Computed values

Compound	System	Theory	Remark	¹⁷O C_Q [MHz]	Quadrupolar asymmetry parameter η_Q
amorphous InGaZnO4	O atom (neighbours Zn at 1.96 Å (which has 4 O), Zn at 2.03 Å (4 O), In at 2.19 Å (6 O), In at 2.23 Å (6 O); 2.58 Å from the defect) at an O vacancy (charge +2; the missing O was bonded to 1 Ga and 2 Zn; nearest metals Zn at 2.2 Å, Ga at 2.5 Å, Zn at 2.8 Å, Ga at 3.1 Å and Ga at 3.5 Å)	r²SCAN	such values missed their lab check; a learned potential made the glass	2.30	0.82